Q: What does HSE06 on r2SCAN geometries give for cubic BN (F-43m) containing 5.3×10²¹ cm⁻³ substitutional C on N sites (6.25% site fraction) (periodic neutral impurities, r2SCAN lattice of the undoped host, spin-orbit coupling neglected) (remark: this method missed its lab check)?
A: The conductivity effective mass of the undoped host with the same number of holes in the rigid-band model is 0.738 m_0 and the unscreened plasma energy E$_{p}$ for an equal density of holes in the frozen band structure of the undoped crystal is 3.15 eV.

Task: estimate the LAK on r2SCAN geometries result for InAlP$_{2}$(P-4m2):Se_P 6.25%, 1.4×10²¹ cm⁻³ (ordered alloy, neutral dopants in a periodic supercell, undoped r2SCAN lattice parameters, without SOC) (remark: the same calculation in HSE06 missed its lab check; the sampled k-points may miss some valleys).
Answer: conductivity effective mass of the undoped host with an equal electron concentration in jellium 0.490 m_0 and unscreened plasma frequency of the undoped host with the same number of electrons in a jellium background 1.96 eV

Q: What does DFT (r2SCAN) give for F-43m GaP containing 7.7×10²⁰ cm⁻³ of Be_Ga defects (3.12% of Ga sites) (periodic neutral impurities, r2SCAN lattice of the undoped host, spin-orbit coupling neglected) (remark: the same calculation in HSE06 missed its lab check)?
A: The conductivity effective mass of the undoped host with the same number of holes in the rigid-band model is 0.456 m_0 and the unscreened plasma energy E$_{p}$ for an equal density of holes in the frozen band structure of the undoped crystal is 1.53 eV.

Q: What does LAK on r2SCAN+rVV10 geometries give for 2H-WSe$_{2}$ (P63/mmc) substitutionally doped with phosphorus to 6.7×10²⁰ cm⁻³ (2.08% of the selenium sites) (bulk layered material, ordered neutral dopants, lattice constants fixed at pristine r2SCAN+rVV10 values, SOC neglected) (remark: the same calculation in HSE06 missed its lab check)?
A: The conductivity effective mass of the undoped host with the same number of holes in the rigid-band model is 0.829 m_0 and the unscreened plasma energy E$_{p}$ for an equal density of holes in the frozen band structure of the undoped crystal is 1.06 eV.